DFT results

With r2SCAN, we obtain for SrPd2Zn3 [P6/mmm, hexagonal] a unscreened plasma energy of free electrons of 6.20 eV, a least unscreened plasma energy over polarisations of 5.17 eV, a lowest plasmon of 11.66 eV, a plasmonic quality −ε1/ε2 at 633 nm of 1.3, a sunlight absorbed by an opaque piece of 30 % and a daylight through a 10 nm film of 46 %.
Calculations on Sr3Ta2O7 [I4/mmm, tetragonal] with r2SCAN yield a unscreened plasma energy of free electrons of 3.61 eV, a least unscreened plasma energy over polarisations of 0.95 eV, a lowest plasmon of 2.25 eV, a width of clear window above plasmon of 0.32 eV, a plasmonic quality −ε1/ε2 at 633 nm of 1.8 and a sunlight absorbed by an opaque piece of 46 %.
With r2SCAN, we obtain for V6NiAu [Pm-3, cubic] a unscreened plasma energy of free electrons of 2.46 eV, a lowest plasmon of 14.81 eV, a plasmonic quality −ε1/ε2 at 633 nm of 0.24, a sunlight absorbed by an opaque piece of 35 %, a daylight through a 10 nm film of 14 % and a mean interband ε2 from 800 to 2500 nm of 60.
With r2SCAN, we obtain for Co2RhIr2 [P-3m1, trigonal] a unscreened plasma energy of free electrons of 6.65 eV, a least unscreened plasma energy over polarisations of 4.96 eV, a plasmonic quality −ε1/ε2 at 633 nm of 0.76, a sunlight absorbed by an opaque piece of 23 %, a daylight through a 10 nm film of 12 % and a width of hyperbolic range of 0.00 eV.